Compound, Space group, Case, Functional, Result, experiment
PtFeNiAl, "F-43m, no. 216", -, GGA-PBE, DOS within ~0.2 eV of EF 1.014 states/eV per atom; Fermi velocity averaged over the Fermi surface 2.752 10⁵ m/s; spin polarization near EF -57.49 %; max. atomic spin moment ms 3.000 Bohr magnetons, -
rock-salt ScS, Fm-3m, -, GGA-PBEsol, formation enthalpy -2.03 eV per atom, "formation enthalpy = -413 kJ/mol (NaCl type, 298 K)"
ordered InSe0.5S0.5, "P-6m2, no. 187", -1% (0001) biaxial strain, rev-vdW-DF2, me* 0.10 m_0, -
WMo3S3Se5, P3m1, +0.8% biaxial strain in the (0001) plane, GFN1-xTB (tight binding), me* 1.04 m_0, -
WVO4, P21/c, -, LAK, DOS within ~0.4 eV of EF 0.210 states/eV per atom; spin polarization near EF 84.60 %; max. atomic spin moment ms 1.998 Bohr magnetons, -
Sn4S2SeTe, "Pm, no. 6", -, rev-vdW-DF2, average volume per atom 27.6 A^3/atom, -
TiSnS4, P3m1, -, PET-OMAD-S+D3(BJ) (machine-learned potential), average volume per atom 19.3 A^3/atom, -
ordered Hf0.4Ti0.6N, "Immm, no. 71", +0.8% (001) biaxial strain, r²SCAN, average volume per atom 10.5 A^3/atom, -